Calculated properties

Formula & Symmetry & Case & Theory & Remark & Result & experiment \\
\hline
FeS & P63/mmc & - & SCAN & - & DOS near E_F (about ±0.2 eV) 0.644 states/eV per atom; avg. Fermi velocity v_F 2.894 10⁵ m/s & - \\
As1 Ru2 S1 & #25 & - & DFT (r2SCAN) & - & DOS near E_F (about ±0.2 eV) 0.461 states/eV per atom; avg. Fermi velocity v_F 3.942 10⁵ m/s & - \\
C1 Hf1 N1 Zr1 & #160 & - & DFT (PBEsol) & - & DOS near E_F (about ±0.2 eV) 0.239 states/eV per atom; avg. Fermi velocity v_F 8.602 10⁵ m/s & - \\
Al3 Zn1 & #221 & - & LAK & - & DOS near E_F (about ±0.2 eV) 0.337 states/eV per atom; avg. Fermi velocity v_F 15.31 10⁵ m/s & - \\
B2 ScCd & Pm-3m & - & optB88-vdW & - & DOS near E_F (about ±0.2 eV) 1.101 states/eV per atom; avg. Fermi velocity v_F 3.155 10⁵ m/s; G_Hill 33.42 GPa; Hill-averaged Young's modulus 86.82 GPa; single-crystal elastic constant C11 91.74 GPa; single-crystal elastic constant C12 62.18 GPa & - \\
B2 CoFe & Pm-3m & - & DFT (PBE) & - & DOS near E_F (about ±0.2 eV) 0.719 states/eV per atom; spin polarization near the Fermi level -62.28 %; maximum site-projected spin moment 2.749 μB & ordered moment = 2.9 μB (for Fe, ordered alloy, neutron diffraction and magnetometer) \\
Cr1 P1 & #194 & starting from the NiAs-type structure & DFT (PBEsol) & - & DOS near E_F (about ±0.2 eV) 0.604 states/eV per atom; avg. Fermi velocity v_F 3.542 10⁵ m/s; G_Hill 147.3 GPa; Hill-averaged Young's modulus 360.1 GPa; ΔE relative to Pnma 49.00 meV per atom & - \\
Co1 Fe2 Pt1 & #63 & - & DFT (r2SCAN) & - & DOS near E_F (about ±0.2 eV) 0.619 states/eV per atom; spin polarization near the Fermi level -59.50 %; maximum site-projected spin moment 3.013 μB & - \\
Al1 Co1 Ir1 Ti1 & #99 & - & DFT-LDA & - & DOS near E_F (about ±0.2 eV) 0.910 states/eV per atom; avg. Fermi velocity v_F 2.295 10⁵ m/s; spin polarization near the Fermi level 0.01 %; maximum site-projected spin moment 0.107 μB & - \\
CsCl-type SiRu & #221 & -0.8% (001) biaxial strain & DFT (PBEsol) & - & DOS near E_F (about ±0.2 eV) 0.113 states/eV per atom; strain energy per atom 2.985 meV per atom; direction-averaged in-plane stress σ_ip (positive for tension) -4.913 GPa & - \\
AuTe2I & Pmma & -1.6% uniaxial strain along [010] & PBE+D3 & doubtful & DOS near E_F (about ±0.2 eV) 0.178 states/eV per atom & - \\
C1 Si7 & #215 & -4.5% (001) biaxial strain & DFT (PBEsol) & - & DOS near E_F (about ±0.2 eV) 0.173 states/eV per atom; strain energy per atom 45.56 meV per atom; direction-averaged in-plane stress σ_ip (positive for tension) -9.451 GPa & - \\
CrMoN2 & P-3m1 & - & DFT (r2SCAN) & doubtful & DOS near E_F (about ±0.2 eV) 0.640 states/eV per atom; avg. Fermi velocity v_F 4.577 10⁵ m/s & - \\
Hf2 S1 Se2 Te1 & #156 & - & DFT-LDA & - & DOS near E_F (about ±0.2 eV) 0.372 states/eV per atom & - \\
Si4GeSn3 & Cm & - & DFT (PBE) & - & DOS near E_F (about ±0.2 eV) 0.120 states/eV per atom & - \\
C2 Mo1 V1 & #123 & +1.5% (110) biaxial strain & DFT (PBE) & - & DOS near E_F (about ±0.2 eV) 0.599 states/eV per atom; avg. Fermi velocity v_F 5.057 10⁵ m/s; strain energy per atom 9.554 meV per atom; direction-averaged in-plane stress σ_ip (positive for tension) 10.13 GPa & - \\
Mo1 Se2 Ta1 Te2 & #156 & +1.6% (0001) biaxial strain & rev-vdW-DF2 & - & DOS near E_F (about ±0.2 eV) 0.524 states/eV per atom; strain energy per atom 5.939 meV per atom; direction-averaged in-plane stress σ_ip (positive for tension) 2.543 GPa & - \\
B2 ZrRu & Pm-3m & - & DFT (PBE) & - & DOS near E_F (about ±0.2 eV) 0.318 states/eV per atom; avg. Fermi velocity v_F 6.512 10⁵ m/s & - \\
Pt & Fm-3m & - & DFT (PBEsol) & - & DOS near E_F (about ±0.2 eV) 1.860 states/eV per atom; avg. Fermi velocity v_F 4.194 10⁵ m/s & - \\
As1 Fe1 S1 Y1 & #129 & - & DFT (PBE) & - & DOS near E_F (about ±0.2 eV) 0.570 states/eV per atom; spin polarization near the Fermi level -52.30 %; maximum site-projected spin moment 1.871 μB & - \\
B1 In1 Sb2 & #156 & - & WC & - & DOS near E_F (about ±0.2 eV) 0.260 states/eV per atom; avg. Fermi velocity v_F 4.899 10⁵ m/s & - \\
Hf1 O6 Sr1 Ti2 & #155 & external pressure of 6 GPa & DFT (PBE) & - & DOS near E_F (about ±0.2 eV) 0.418 states/eV per atom; spin polarization near the Fermi level 41.27 %; maximum site-projected spin moment 0.401 μB & - \\
Re1 Sn1 Te4 & #10 & - & MS2 & - & DOS near E_F (about ±0.2 eV) 0.511 states/eV per atom & - \\
rocksalt NiO & - & -1% (001) biaxial strain & DFT (PBEsol) & not the ground state & DOS near E_F (about ±0.2 eV) 0.888 states/eV per atom; avg. Fermi velocity v_F 3.697 10⁵ m/s; spin polarization near the Fermi level -20.84 %; maximum site-projected spin moment 0.874 μB; strain energy per atom 1.575 meV per atom; direction-averaged in-plane stress σ_ip (positive for tension) -2.745 GPa & unstrained NiO (rock salt, Fm-3m): ordered moment = 1.8 μB (for Ni, approximate) \\
Nb1 Si1 & #65 & - & DFT (PBEsol) & - & DOS near E_F (about ±0.2 eV) 0.519 states/eV per atom & - \\
Al1 As1 Ga1 N1 & #25 & +2.25% (001) biaxial strain & AM05 & - & DOS near E_F (about ±0.2 eV) 0.128 states/eV per atom & - \\
ThPt2Si2 & I4/mmm & -3.6% biaxial strain in the (100) plane, other dimensions held & DFT (PBEsol) & - & DOS near E_F (about ±0.2 eV) 0.463 states/eV per atom; strain energy per atom 67.44 meV per atom; direction-averaged in-plane stress σ_ip (positive for tension) -18.73 GPa & - \\
Hg1 I1 & #225 & - & r²SCAN+D3(BJ) & - & DOS near E_F (about ±0.2 eV) 0.586 states/eV per atom; avg. Fermi velocity v_F 6.814 10⁵ m/s; ΔE relative to I4/mmm 206.1 meV per atom & - \\
Mo1 S3 Se1 Ti1 & #156 & under uniaxial strain of -1.5% in the [11-20] direction & DFT (PBE) & - & DOS near E_F (about ±0.2 eV) 0.206 states/eV per atom & - \\
Y1 Zn2 & #227 & constrained to the HfZn2 lattice & rev-vdW-DF2 & - & DOS near E_F (about ±0.2 eV) 0.572 states/eV per atom & - \\
CsCl-type LiAg & - & - & r²SCAN+rVV10 & - & DOS near E_F (about ±0.2 eV) 0.273 states/eV per atom & - \\
B2 RuGa & - & - & revPBE & - & DOS near E_F (about ±0.2 eV) 0.973 states/eV per atom; avg. Fermi velocity v_F 4.468 10⁵ m/s; G_Hill 83.94 GPa; Hill-averaged Young's modulus 217.9 GPa; single-crystal elastic constant C11 265.8 GPa; single-crystal elastic constant C12 136.4 GPa & - \\